DFT results

## CoAl3O6 (R3)
r²SCAN+rVV10 results
theoretical density: 4.63 g/cc
energy above the convex hull of competing phases: 26 meV/atom
cohesion energy: 6.18 eV per atom

## Ge6 Pd2 Pt1 (#127), ISPIN = 1
DFT-r2SCAN results
theoretical density: 8.85 g/cc
cohesion energy: 4.31 eV per atom
electronic density of states at the Fermi level N(E_F): 0.351 per eV per atom

## CaW6O12 (R-3)
DFT-r2SCAN results
theoretical density: 9.30 g/cc
energy above the convex hull of competing phases: 79 meV/atom
cohesion energy: 6.58 eV per atom

## Ac1 H1 O1 (#62)
DFT-r2SCAN results
theoretical density: 8.14 g/cc
energy above the convex hull of competing phases: -64 meV/atom
cohesion energy: 5.26 eV per atom